Within r2SCAN+U, Co1 Cr1 Ni1 O4 (P4_122) is found to have a mean phonon frequency of 375 cm-1, a Debye temperature of the mean phonon frequency of 720 K, a widest phonon gap of 12 cm-1, a zero point energy of 69.8 meV/atom and an isochoric specific heat at 298 K of 0.562 J/(g K). Ca3 Na1 O6 Ru1 (R-3c) was studied in r2SCAN and HSE06, where its highest polar longitudinal frequency equals 699 cm-1. Pt1 S2 (R-3m) was studied in r2SCAN+SOC (remark: The undoped crystal's own electrons and holes change the coefficient by 10 μV/K or more up to 10¹⁸ per cm³ at 900 K, and the second set's often at heavier doping and lower temperature too. Those values hang on the gap, and on giving electrons and holes the same relaxation time. r2SCAN usually makes a gap too narrow. HSE06 gives these bands a gap of 2.11 eV), where its undoped Seebeck coefficient (a, 900 K) equals -449 μV/K and its undoped Seebeck coefficient (c, 900 K) equals -614 μV/K. Au1 Ni2 Sn4 (R-3m) was studied in DFT (r2SCAN), where its superconducting temperature at other mu star (0.10) equals 0.00 K and its superconducting temperature at other mu star (0.16) equals 0.00 K. Ruddlesden-Popper SrGd2Al2O7 was studied in r2SCAN and HSE06, where its strongest infrared line equals 459 cm-1, its strongest infrared line's intensity equals 2931 km/mol, its total infrared intensity equals 9724 km/mol and its highest polar longitudinal frequency equals 786 cm-1. O3-NaCoO2 (R-3m) (at 300 kelvin) was studied in r2SCAN+U, where its frequency below which heat is carried (50%) equals 162 cm-1 and its frequency below which heat is carried (90%) equals 332 cm-1. Within DFT (r2SCAN), F11 Hf2 Y1 (Ibam) is found to have a mean on site force constant (Y) of 240 N/m, a mean on site force constant (Hf) of 496 N/m and a mean on site force constant (F) of 133 N/m. Se8 Si1 V4 (F-43m) was studied in DFT (r2SCAN), where its rms displacement along one axis at 298 K (V) equals 0.087 Å, its rms displacement along one axis at 298 K (Si) equals 0.079 Å and its rms displacement along one axis at 298 K (Se) equals 0.085 Å. Within HSE06+SOC, hole-type charge carriers in Ba1 O6 V2 (P-31m) is found to have a Seebeck coefficient at 600 K (doping 1e+18 per cm³) of 609 μV/K, a Seebeck coefficient at 600 K (doping 1e+19 per cm³) of 412 μV/K, a Seebeck coefficient at 600 K (doping 1e+20 per cm³) of 227 μV/K and a Seebeck coefficient at 600 K (doping 1e+21 per cm³) of 118 μV/K. Mn1 P1 S3 (C2/m) was studied in r2SCAN+rVV10, where its rms displacement at 298 K (Mn, a) equals 0.108 Å, its rms displacement at 298 K (Mn, b) equals 0.107 Å, its rms displacement at 298 K (Mn, c) equals 0.149 Å, its rms displacement at 298 K (P, a) equals 0.084 Å, its rms displacement at 298 K (P, b) equals 0.085 Å and its rms displacement at 298 K (P, c) equals 0.111 Å. Within r2SCAN+rVV10 and r2SCAN, Al1 In1 Se3 Te1 Zn1 (P1) (remark: signs depend on the cell's orientation) is found to have a piezoelectric stress coefficient (e11) of -0.04 C/m², a piezoelectric stress coefficient (e12) of -0.03 C/m², a piezoelectric stress coefficient (e13) of -0.01 C/m², a piezoelectric stress coefficient (e14) of 0.13 C/m², a piezoelectric stress coefficient (e15) of 0.04 C/m² and a piezoelectric stress coefficient (e16) of -0.01 C/m². Within r2SCAN+U and HSE06, BaMn2O3 (Immm) is found to have an electronic permittivity of 4.27, an ionic permittivity of 14.3, a refractive index of 2.07, a birefringence of 0.017, a reflectance below the gap of 0.121 and an electronic polarisability of 10.6 Å³ per formula unit.